First-principles data

PBEsol gives W2Re (space group Cmmm) a lowest optical phonon at the zone centre (negative if imaginary) of 92.15 cm⁻¹.

PBEsol gives tetragonal LiPbSb (space group P4/nmm, no. 129) a lowest optical phonon at the zone centre (negative if imaginary) of 24.45 cm⁻¹ and a lattice thermal conductivity along the c axis at 300 K of 0.903 W/(m K).

r2SCAN predicts that monoclinic ZnCdSn3O8 (space group Cm, no. 8) has a lowest optical phonon at the zone centre (negative if imaginary) of 101.2 cm⁻¹, a mean electronic relative permittivity of 3.950 and a long-wavelength refractive index (mean over directions) of 1.987.

PBEsol gives LaTiPt2Zn (space group I-4m2) (+1.5% biaxial strain in the (100) plane) a lowest optical phonon at the zone centre (negative if imaginary) of 76.94 cm⁻¹.

PBEsol gives trigonal NaLiGeF6 (space group P312, no. 149) a lowest optical phonon at the zone centre (negative if imaginary) of 117.5 cm⁻¹, a mean electronic relative permittivity of 1.975, a long-wavelength refractive index (mean over directions) of 1.405 and a birefringence (extraordinary less ordinary index) of -0.027.

rVV10 predicts that triclinic As4S3O (space group P1, no. 1) has a lowest optical phonon at the zone centre (negative if imaginary) of 47.34 cm⁻¹.

r2SCAN predicts that trigonal In2Se (space group P-3m1, no. 164) (-1% isotropic strain within the (11-20) plane) has a lowest optical phonon at the zone centre (negative if imaginary) of 77.65 cm⁻¹.

PBEsol predicts that cubic ordered FeSn0.5Ge0.5 (space group Fm-3m, no. 225) has a lowest optical phonon at the zone centre (negative if imaginary) of 165.1 cm⁻¹.